Computed values

crystal & system & method & remark & Sc–host binding energy for a single guest atom [eV] \\
\hline
Ruddlesden–Popper Sr$_4$Ti$_3$O$_{10}$ & scandium interstitial & r²SCAN & may include the filling of a band & -1.67 \\